Simulation summary

Task: estimate the ωB97M-V//ωB97X-D3(BJ) result for the gas-phase proton-transfer reaction ZrF₄ + N₂H₄ → Zr(NH₂NH)F₃ + HF (remark: this method missed its lab check on activation energies; the saddle lies below the separated products).
Answer: activation enthalpy at 298 K (from separated reactants, singlet path) 33.0 kJ/mol

Q: What does PBE0-D3(BJ) give for the gas-phase reaction SiHCl3 + NH3 → SiHCl2(NH2) + HCl (remark: not checked against measurements; the barrier from the reactants' complex may be much higher)?
A: The activation enthalpy at 298 K (one step, from separated reactants) is 44.1 kJ/mol and the activation entropy at 298 K and 1 bar (one step, from separated reactants) is -143 J/(mol K).

Task: estimate the r2SCAN-D4//PBE0-D3(BJ) result for the gas-phase reaction Si3H8 + HF → SiH2(SiH3)F + SiH4 (remark: not checked against measurements; the barrier from the reactants' complex may be much higher).
Answer: activation enthalpy at 298 K (one step, from separated reactants) 127.5 kJ/mol

Task: estimate the PBE0-D3(BJ) result for the gas-phase reaction PtMe2(cod) + H2O → PtMe(OH)(cod) + CH4 (cod: 1,5-cyclooctadiene) (remark: not checked against measurements; the barrier from the reactants' complex may be much higher).
Answer: activation enthalpy at 298 K (one step, from separated reactants) 121.9 kJ/mol and activation entropy at 298 K and 1 bar (one step, from separated reactants) -156 J/(mol K)

Q: What does ωB97M-V//PBE0-D3(BJ) give for the gas-phase reaction Ni(CH2CHCH2)Cp → Ni + cyclo[CH(CH2CHCH2)CHCHCHCH] (remark: this method missed its lab check on main-group barriers; the saddle lies below the separated products; the products need a change of spin)?
A: The activation enthalpy at 298 K (one step) is 191.0 kJ/mol.

Task: estimate the PBE0-D3(BJ)//ωB97X-D3(BJ) result for the gas-phase ligand exchange MoO2F2 + Si2H6 → MoH(O)2F + SiH3SiH2F (remark: not checked against measurements).
Answer: activation enthalpy at 298 K (from separated reactants, singlet path) 66.5 kJ/mol

Task: estimate the PBE0-D3(BJ) result for the gas-phase reaction SiMe2(NMe2)2 + H2O → SiMe2(NMe2)(OH) + HNMe2 (remark: not checked against measurements; the barrier from the reactants' complex may be much higher).
Answer: activation enthalpy at 298 K (one step, from separated reactants) 80.4 kJ/mol and activation entropy at 298 K and 1 bar (one step, from separated reactants) -163 J/(mol K)

Q: What does ωB97M(2)//PBE0-D3(BJ) give for the gas-phase reaction Hf(NEtMe)4 → HfH(NEtMe)3 + MeN=CHMe (remark: not checked against measurements; the saddle lies below the separated products)?
A: The activation enthalpy at 298 K (one step) is 163.0 kJ/mol.

Task: estimate the ωB97M-V//ωB97X-D3(BJ) result for the gas-phase abstraction BCl3 + SiCl3 → BCl2 + SiCl4 (remark: this method missed its lab check on activation energies).
Answer: activation enthalpy at 298 K (from separated reactants, doublet path) 61.1 kJ/mol

Q: What does ωB97M-V//PBE0-D3(BJ) give for the gas-phase reaction TeH(OSiMe3) → Te + SiMe3(OH) (remark: not checked against measurements; the products need a change of spin)?
A: The activation enthalpy at 298 K (one step) is 170.9 kJ/mol, the Gibbs energy of activation at 298 K and 1 bar (one step) is 172 kJ/mol, the Gibbs energy of activation at 500 K and 1 bar (one step) is 174 kJ/mol and the Gibbs energy of activation at 700 K and 1 bar (one step) is 175 kJ/mol.

Task: estimate the ωB97M-V//PBE0-D3(BJ) result for the gas-phase reaction ZnH(iPr) → ZnH2 + propene (remark: not checked against measurements).
Answer: activation enthalpy at 298 K (one step) 183.9 kJ/mol, Gibbs energy of activation at 298 K and 1 bar (one step) 184 kJ/mol, Gibbs energy of activation at 500 K and 1 bar (one step) 184 kJ/mol and Gibbs energy of activation at 700 K and 1 bar (one step) 184 kJ/mol

Task: estimate the ωB97M(2)//PBE0-D3(BJ) result for the gas-phase reaction P(nPr)3 → PH(nPr)2 + propene (remark: not checked against measurements).
Answer: activation enthalpy at 298 K (one step) 304.0 kJ/mol

Q: What does ωB97M(2)//PBE0-D3(BJ) give for the gas-phase reaction Si(OEt)4 + H2O → Si(OH)(OEt)3 + EtOH (remark: not checked against measurements; the barrier from the reactants' complex may be much higher)?
A: The activation enthalpy at 298 K (one step, from separated reactants) is 87.7 kJ/mol.

Task: estimate the CCSD(T)//PBE0-D3(BJ) result for the gas-phase reaction AsH2(NEt2) → AsH2(NHEt) + C2H4 (remark: not checked against measurements).
Answer: activation enthalpy at 298 K (one step) 267.7 kJ/mol

Q: What does r2SCAN-D4//PBE0-D3(BJ) give for the gas-phase reaction Ta((CH3)3CN)(N(CH3)2)3 → TaH((CH3)3CN)(N(CH3)2)2 + CH3NCH2 (remark: the same calculation in ωB97M-V missed its lab check on main-group barriers; the saddle lies below the separated products)?
A: The activation enthalpy at 298 K (one step) is 182.3 kJ/mol.

Q: What does ωB97M(2)//PBE0-D3(BJ) give for the gas-phase reaction BH3 + H2S → BH2(SH) + H2 (remark: not checked against measurements; the barrier from the reactants' complex may be much higher)?
A: The activation enthalpy at 298 K (one step, from separated reactants) is 18.9 kJ/mol.

Q: What does PW6B95-D3(BJ)//ωB97X-D3(BJ) give for the gas-phase reaction WF6 + cyclo[OSiH2OSiH2] → W(OSiH2OSiH2F)F5 (second reactant: a molecular model of a siloxane ring of two Si; surface modeled: silica) (remark: not checked against measurements)?
A: The activation enthalpy at 298 K (from separated reactants, singlet path) is -9.4 kJ/mol.

Task: estimate the ωB97M-V//ωB97X-D3(BJ) result for the gas-phase ligand-exchange reaction GeH₄ + Al(CH₃)₃ → GeH₃CH₃ + AlH(CH₃)₂ (remark: not checked against measurements).
Answer: activation enthalpy at 298 K (from separated reactants, singlet path) 113.6 kJ/mol

Q: What does ωB97M-V//ωB97X-D3(BJ) give for the gas-phase reaction HfCp2Cl2 + C6H5OH → Hf(OC6H5)CpCl2 + CpH (second reactant: a molecular model of a phenolic hydroxyl; surface modeled: an oxidised carbon mask, or a resist) (remark: not checked against measurements; part of the path wasn't followed, so the barrier may be higher)?
A: The activation enthalpy at 298 K (from separated reactants, singlet path) is 66.4 kJ/mol.

Task: estimate the ωB97M(2)//PBE0-D3(BJ) result for the gas-phase reaction BiH2(OEt) → BiH2(OH) + C2H4 (remark: not checked against measurements).
Answer: activation enthalpy at 298 K (one step) 254.0 kJ/mol

Q: What does r2SCAN-D4//PBE0-D3(BJ) give for the gas-phase reaction BMe2(NiPr2) → BMe2(NHiPr) + propene (remark: not checked against measurements)?
A: The activation enthalpy at 298 K (one step) is 307.7 kJ/mol.

Task: estimate the ωB97M-V//PBE0-D3(BJ) result for the gas-phase reaction Al(OMe)3 + NH3 → Al(NH2)(OMe)2 + MeOH (remark: not checked against measurements; the saddle lies below the separated products; the reactants first form a complex; the barrier from the reactants' complex may be much higher).
Answer: activation enthalpy at 298 K (one step, from separated reactants) -30.5 kJ/mol, Gibbs energy of activation at 298 K and 1 bar (one step, from separated reactants) 12 kJ/mol, Gibbs energy of activation at 500 K and 1 bar (one step, from separated reactants) 42 kJ/mol and Gibbs energy of activation at 700 K and 1 bar (one step, from separated reactants) 71 kJ/mol

Task: estimate the r2SCAN-D4//PBE0-D3(BJ) result for the gas-phase reaction NbO(NMe2)3 → Nb(O)H(NMe2)2 + MeN=CH2 (remark: not checked against measurements; the saddle lies below the separated products).
Answer: activation enthalpy at 298 K (one step) 181.3 kJ/mol

Q: What does PBE0-D3(BJ) give for the gas-phase reaction Si(NiPr2)(OMe)3 → Si(NHiPr)(OMe)3 + propene (remark: not checked against measurements)?
A: The activation enthalpy at 298 K (one step) is 285.7 kJ/mol and the activation entropy at 298 K and 1 bar (one step) is -9 J/(mol K).